DFT results

amorphous InGaZnO4 (cooled at 3 K/ps), O atom (neighbours Ga at 1.94 Å (which has 5 O), Zn at 2.06 Å (4 O), In at 2.25 Å (5 O), In at 2.31 Å (5 O); 2.73 Å from the defect) at an O vacancy holding one H (charge +1; as H on metal; the missing O was bonded to 3 In and 1 Zn; nearest metals Zn at 2.0 Å, In at 2.0 Å, In at 2.7 Å, In at 3.1 Å and Ga at 3.3 Å)
functional: LAK on r2SCAN geometries
remark: such values missed their lab check; a learned potential made the glass
quadrupole coupling C_Q of ¹⁷O: -2.84 MHz
field-gradient asymmetry η: 0.62